Calculations on the reaction Hf(NMe2)4 → Hf(NMe2)3* + NMe2* (Hf(NMe2)4 = tetrakis(dimethylamido)hafnium) at a full inhibitor layer of butanethiol (bound by BuSH + OH* → C4H9S* + H2O; 5.5 per nm²), less one molecule per cell, on hydroxylated (0001) surface of wurtzite ZnO with 5.6 bridging OH groups per nm² (supercell area 1.44 nm², p_gas = 10 Pa) with transition-state theory on r2SCAN+rVV10 (remark: not checked against measurements; a higher saddle may lie on the way; from a constrained structure, not a true saddle; the polar slab has an unscreened field; the top lies beyond the product, and no barrier on the way was located; with estimated vibrations) yield a log10(A / s⁻¹) for the reaction from the adsorbed state at 250 °C of 7.7. Calculations on the reaction Hf(MeCp)2Me(OMe) → C14H19HfO* + H* (by C-H scission; Hf(MeCp)2Me(OMe) = methoxo(methyl)bis(methylcyclopentadienyl)hafnium) on 1 ML H(fcc)/Ru(0001) (1.01 nm² surface unit cell) with optB88-vdW//r2SCAN+rVV10 (remark: not checked against measurements) yield an energy change from isolated reactants to adsorbed products, surface annealed of 0.31 eV. Calculations on B2H6 adsorbed on Ge(100)-(2×1), with one H on each dimer atom (1.28 nm² cell) with transition-state theory on ωB97M-V//r2SCAN+rVV10 (remark: not checked against measurements) yield a log10 of the molecular desorption rate constant in s⁻¹ at 150 °C of 12.4, a log10 of the molecular desorption rate constant in s⁻¹ at 250 °C of 12.8, a log10 of the molecular desorption rate constant in s⁻¹ at 350 °C of 13.0 and a log10 of the molecular desorption rate constant in s⁻¹ at 450 °C of 13.2. With transition-state theory on r2SCAN+rVV10, we obtain for the reaction Hf(NO3)4 → HfN4O12* (with its ring open) at a full inhibitor layer of acetic acid (bound by AcOH → C2H3O2* + ½ H2; 7.4 per nm²) on clean (110) facet of W (supercell area 1.48 nm², p_gas = 10 Pa) (remark: not checked against measurements; from a constrained structure, not a true saddle; its electronic state is in doubt; other bonds change too; the adsorbed precursor is ionized, so this holds only at about one per cell; the inhibitors move aside, over an unknown barrier; the top may be a constrained point on the way into the layer; with estimated vibrations) an activation energy of the reaction from the adsorbed state, from the local Arrhenius slope at 250 °C of 1.35 eV, a log10(A / s⁻¹) for the reaction from the adsorbed state at 250 °C of 11.2 and a log10 of the surface reaction rate constant relative to the adsorbed state, k in s⁻¹, T = 250 °C of -1.9. Calculations on the reaction Si-H* + Hf(MeCp)2Me(OMe) → Si-Hf(MeCp)2(OMe)* + CH4 (Hf(MeCp)2Me(OMe) = methoxo(methyl)bis(methylcyclopentadienyl)hafnium) on α-cristobalite SiO2(101) with a surface Si-H density of 4.9 nm⁻² (1.63 nm² surface unit cell) with rev-vdW-DF2//r2SCAN+rVV10 (remark: r2SCAN+rVV10 missed its lab check on barriers) yield a ΔE‡ (from the adsorbed state) of 1.72 eV and a TS energy relative to separated reactants of 1.16 eV. Calculations on the reaction MoO2Cl2 → MoO2Cl2* (between the inhibitors) at a full inhibitor layer of butylsilane (bound by SiH3(nBu) → SiC4H11* + ½ H2; 5.6 per nm²) on bare TiN(100) (1.78 nm² cell, gas at 10 Pa) with transition-state theory on rev-vdW-DF2//r2SCAN+rVV10 (remark: not checked against measurements; from a constrained structure, not a true saddle; the reference layer relaxed to a lower form; the top may be a constrained point on the way into the layer; with estimated vibrations) yield an activation energy of the reaction from the adsorbed state, from the local Arrhenius slope at 400 °C of 3.26 eV, a log10 of the surface reaction rate constant relative to the adsorbed state, k in s⁻¹, T = 400 °C of -12.3, a log10(k_−1/s⁻¹) for the reverse step at 400 °C of -33.3 and a base-10 logarithm of the reactive sticking coefficient, 400 °C of -27.9. Calculations on the reaction F* + HfCl4 → Cl* + HfFCl3 on a-HfO2 with 6.7 F/nm² (supercell area 1.19 nm², p_gas = 10 Pa) with transition-state theory on rev-vdW-DF2//r2SCAN+rVV10 (remark: this method missed its lab check on sticking probabilities; includes a rearrangement of the surface; one patch of a glass that a learned potential made; the saddle may be that of another motion; the slab has a lower form) yield an activation energy of the reaction from the adsorbed state, from the local Arrhenius slope at 250 °C of 0.58 eV, a log10 of the surface reaction rate constant relative to the adsorbed state, k in s⁻¹, T = 250 °C of 7.2 and a log10(forward TOF / s⁻¹) at 250 °C, without the back reaction of 4.1. With transition-state theory on rev-vdW-DF2//r2SCAN+rVV10 (no better than guessing on published processes), we obtain for the initial uptake of tetraisopropoxohafnium with no inhibitor on clean Cu(111) vs. amorphous TiO2 with 4.1 OH/nm² (precursor pressure of 10 Pa) (remark: this method missed its lab check on sticking probabilities; first steps on ideal surfaces, not a film's selectivity; one patch of a glass that a learned potential made; the limits are for a further step that takes 1 s or no time; this approach missed its lab check on selectivity; uptake on Cu(111) may be too high; uptake on TiO2 may be too high) a lower limit of log_10[R_uptake(Cu(111))/R_uptake(TiO2)] at 150 °C of -1.2, a lower limit of log_10[R_uptake(Cu(111))/R_uptake(TiO2)] at 250 °C of -2.4 and a lower limit of log_10[R_uptake(Cu(111))/R_uptake(TiO2)] at 350 °C of -3.1. With optB88-vdW//r2SCAN+rVV10, we obtain for the reaction Mn(iPr-amd)2 → Mn(iPr-amd)* + iPr-amd* (Mn(iPr-amd)2 = bis(N,N'-diisopropylacetamidinato)manganese) on clean (111) facet of Cu (1.48 nm² surface unit cell) (remark: r2SCAN+rVV10 missed its lab check on barriers; crowded by its periodic images; from a constrained structure, not a true saddle; the adsorbed molecule has a nearly broken bond) a ΔE‡ (from the adsorbed state) of 0.21 eV. Calculations on H2O adsorbed on a full inhibitor layer of aniline (bound by aniline + OH* → C6H6N* + H2O; 3.8 per nm²) on Ru(0001) surface covered by disordered RuO2 with 3.8 OH/nm² (Ru native-oxide model) (1.57 nm² surface unit cell) with transition-state theory on optB88-vdW//r2SCAN+rVV10 (remark: r2SCAN+rVV10 missed its lab check on layers' densities and losses; its electronic state is in doubt; one patch of a glass that a learned potential made) yield an activation energy of non-dissociative desorption at 250 °C (Arrhenius) of 1.00 eV, a log10 of the molecular desorption rate constant in s⁻¹ at 150 °C of 5.2, a log10 of the molecular desorption rate constant in s⁻¹ at 250 °C of 7.5, a log10 of the molecular desorption rate constant in s⁻¹ at 350 °C of 9.0 and a log10 of the molecular desorption rate constant in s⁻¹ at 450 °C of 10.1. With transition-state theory on r2SCAN+rVV10, we obtain for the reaction Ru(dmbd)(CO)2* + H2 → RuH(CO)2(dmbd·H)* (and then RuC8H12O2 leaves to the gas) on Si(100)-(2×1), with one H on each dimer atom, carrying the product of Ru(dmbd)(CO)3 → Ru(dmbd)(CO)2* + CO (supercell area 1.18 nm², p_gas = 10 Pa) (remark: not checked against measurements; an approximate top, which may be no true saddle) an activation energy of the reaction from the adsorbed state, from the local Arrhenius slope at 250 °C of 1.36 eV, a log10(A / s⁻¹) for the reaction from the adsorbed state at 250 °C of 12.7, a log10 of the surface reaction rate constant relative to the adsorbed state, k in s⁻¹, T = 250 °C of -0.3, a log10(k_−1/s⁻¹) for the reverse step at 250 °C of 5.2 and a base-10 logarithm of the reactive sticking coefficient, 250 °C of -13.1. With HSE06-D3(BJ)//r2SCAN+rVV10, we obtain for the reaction MoF6 → MoF5* + F* (opening one of the surface's Si-N bonds) on β-Si3N4(0001) slab with coverages of 6.0 nm⁻² for Si-H and 6.0 nm⁻² for NH (1.50 nm² surface unit cell) (remark: not checked against measurements) a reaction energy before product desorption, relative to the separated reactants of 0.14 eV.